{"formula": "orthorhombic Sr2PtZn", "sg": "Amm2", "xc": "OFR2", "density of states within about 0.4 eV of the Fermi energy [states/eV per atom]": 0.560}
{"formula": "In3Ga5P7As", "sg": "Pmm2", "case": "Pb substituting for Ga (site 4 of 5), 1 in 10", "xc": "N12", "remark": "doubtful: it includes the strain energy of another functional's geometry", "substitutional energy [eV]": 2.00}
{"formula": "orthorhombic ScZrGe4", "sg": "Amm2", "xc": "DFT-PBEsol", "formation energy [eV/atom]": -0.70}
{"formula": "Hf4NiSi", "sg": "P4/mcc", "xc": "DFT (r2SCAN)", "volume per atom [Å^3/atom]": 18.2}
{"formula": "hexagonal KSrSb(11-20)", "sg": "P6_3/mmc", "case": "11.5 Å thick", "xc": "DFT-PBEsol", "ionization energy [eV]": 2.77}
{"formula": "BaCaSn", "case": "(001)-oriented film, t ≈ 10 Å, outermost Ba atoms replaced with Mg", "xc": "MVS", "ionization energy [eV]": 3.30}
{"formula": "tetragonal TiSiSb(100)", "sg": "P4/nmm", "case": "5.4 Å thick", "xc": "r2SCAN+D3(BJ)-ATM", "surface formation energy [J/m^2]": 1.77}
{"formula": "paramontroseite vanadium dioxide", "case": "Ca on the vanadium site, substitution level 1/8", "xc": "hybrid DFT (HSE06)", "substitutional energy [eV]": -0.10}
{"formula": "Ti2CSi MAX phase", "case": "Ga on the Si site, dopant: Ga, 25%", "xc": "DFT (r2SCAN)", "a-axis length [Å]": 3.055, "unit cell dimension c [Å]": 12.91, "average distance from the dopant site to its 6 nearest neighbors [Å]": 2.810, "volumetric strain based on volume per atom [%]": 1.441}
{"formula": "Cs2SnF6", "sg": "Fm-3m", "xc": "vdW-DF3-opt1", "polycrystalline shear modulus in the Voigt-Reuss-Hill approximation [GPa]": 6.82, "E_VRH [GPa]": 18.25, "elastic modulus C11 [GPa]": 27.09, "elastic modulus C12 [GPa]": 14.61}
{"formula": "Pd2AgGa", "sg": "P4/mmm", "xc": "DFT (r2SCAN)", "density of states within about 0.2 eV of the Fermi energy [states/eV per atom]": 0.280, "mean magnitude of the group velocity on the Fermi surface [10⁵ m/s]": 8.879}
{"formula": "trigonal BaMnP2Se8", "sg": "P-3", "xc": "WC", "total magnetic moment per atom [Bohr magnetons per atom]": 0.25}